formula & space group & method & remark & formation energy [eV/atom] & experimental value \\
\hline
BiI$_3$ (bismuth(III) iodide) & P-3, no. 147 & PET-OMat-S+D3(BJ) (machine-learned potential) & - & -0.77 & BiI3 (AsI3 type, R-3): formation enthalpy -0.39 eV/atom (298 K) \\
Ti2N2O & I4/mmm & DFT-r2SCAN & - & -2.19 & - \\
CuGaO$_2$ (copper(I) gallium oxide) & P3m1, no. 156 & DFT-PBEsol & - & -1.10 & - \\
IrPd₂NiSi₄ & Pm, monoclinic & revTPSS & doubtful: it includes the strain energy of another functional's geometry & -0.63 & - \\